First-principles data

tetragonal Ag₂ZnTiS₄ [#82] by HSE06 -> formation energy from the elements -0.80 eV/atom
Rb2SeBr4I2 [C2/m] by r²SCAN+D4+SOC -> volume 35.8 Å3/atom
rhombohedral ordered Si₀.₅Ge₀.₂₅Sn₀.₂₅ [#160], at 4 GPa by r²SCAN -> relative volume variation -4.863 %
monoclinic AuAsO₄ [#15] by SevenNet-0 (machine-learned potential) -> formation energy from the elements -0.74 eV/atom
ZnGeO3 [Amm2] by HSE06 -> calculated Eg^dir 3.376 eV
orthorhombic SnGe₄Si [#44] by r²SCAN (remark: without LO-TO splitting) -> ω_max(Γ) 376 cm-1
orthorhombic Mn₂OsSi [#47] by r²SCAN (remark: doubtful) -> volume 12.4 Å3/atom
HfZrSnS6 [Cm], +2% biaxial strain in the (001) plane, other dimensions held by rVV10 (remark: without LO-TO splitting) -> ω_max(Γ) 312 cm-1
tetragonal Au₂AgIn₂Sn [#115], -2.25% biaxial strain in the (001) plane, other dimensions held by LDA -> calculated band-gap energy 0.00 eV
Co3Ag2Cu3 [P3m1] by r²SCAN+rVV10 -> total magnetic moment per atom 0.70 Bohr magnetons per atom
orthorhombic Hf₂ZrGa₃ [#65], +2.25% biaxial strain in the (001) plane by HSE06 -> calculated band-gap energy 0.00 eV
tetragonal Ta₂Si [#140], +1.2% uniaxial strain along [100] by HISS -> calculated band-gap energy 0.00 eV [measured: unstrained Ta2Si (I4/mcm): band gap 0 eV (metallic, no gap)]
tetragonal Cu₂InAlS₄ [#121] by LDA -> CBM effective mass 0.12 m_e
orthorhombic LuSi [#63] by PBEsol (remark: doubtful) -> mean carrier speed at the Fermi energy 5.022 10⁵ m/s
rhombohedral Ca₃Bi₂Se₆ [#166] by rVV10 (remark: without LO-TO splitting) -> ω_max(Γ) 246 cm-1
monoclinic Cu₂In [#15] by r²SCAN -> crystallographic density Dx 9.058 g/cm3, nearest-neighbor distance averaged over all atoms 2.618 Å, unit cell dimension a 8.117 Å, length of lattice vector b 4.853 Å, unit cell dimension c 5.385 Å, angle β between the conventional lattice vectors a and c 123.3 degrees
rhombohedral HgMg₃S₃Se [#160] by PET-OMAD-S (machine-learned potential) -> formation energy from the elements -1.06 eV/atom
rhombohedral Ir₃Se₈ [#148] by PBEsol -> bulk elastic modulus 94 GPa
tetragonal Zr₃Zn₂In [#123] by rev-vdW-DF2 -> electronic DOS in a window of about ±0.4 eV centered on the Fermi energy 0.812 states/eV per atom
rhombohedral Ca₂AuN [#166] by CAM-B3LYP -> calculated band-gap energy 3.91 eV
rhombohedral Pb₃SnTe₄ [#166] by MACE-MPA-0 (machine-learned potential) -> bulk elastic modulus 38 GPa
tetragonal ZnGa₂SiAs₄ [#121], +1% biaxial strain in the (100) plane by OFR2 -> strain energy Es 1.477 meV atom⁻¹, ⟨σ∥⟩ (tension positive) 1.220 GPa
monoclinic Mg₂Si₂P₃Sb [#5] by QSGW -> calculated band-gap energy 1.82 eV
cubic Rh₃Ir [#221], +3% uniaxial strain along [001], other dimensions held by GAM (remark: without LO-TO splitting) -> ω_max(Γ) 229 cm-1
Pb6S5Se [C2/m] by PBEsol -> unit cell dimension a 7.269 Å, length of lattice vector b 12.60 Å, unit cell dimension c 7.271 Å, crystallographic density Dx 7.843 g/cm3, nearest-neighbor distance averaged over all atoms 2.944 Å, angle β between the conventional lattice vectors a and c 109.5 degrees
rhombohedral HgIn₄Sb₄Se [#160] by HSE06 -> formation energy from the elements -0.25 eV/atom
cubic perovskite CsYbCl₃, +2.4% uniaxial strain along [110] by SG4 -> total (electronic + ionic) dielectric constant 10.1
monoclinic Fe₂Bi₂O₇ [#12] by r²SCAN (remark: doubtful) -> formation energy from the elements -1.13 eV/atom
orthorhombic Ti₃CoIr₂Al₆ [#65] by HSE06 -> electronic DOS in a window of about ±0.4 eV centered on the Fermi energy 0.429 states/eV per atom
trigonal MgYAu₂Cd₂ [#164], +1.5% biaxial strain in the (0001) plane by LDA (remark: without LO-TO splitting) -> ω_max(Γ) 277 cm-1
orthorhombic Cd₃HgS₃Se [#38] by r²SCAN+SOC -> volume 26.3 Å3/atom
tetragonal ordered Zr₂Ge₀.₅Si₀.₅ [#97] by HSE06 -> lowest zone-center optical phonon frequency (negative if imaginary) 138.4 cm-1